Simulation summary

At the r2SCAN+D3(BJ) level, a sheet of rhombohedral Bi2Se3 in R-3m (2 layers) shows a mean nearest-neighbour (NN) spacing of 2.895 Å, a vertical distance between the top and bottom atoms of 16.77 Å and an average spacing between adjacent layers of 9.782 Å.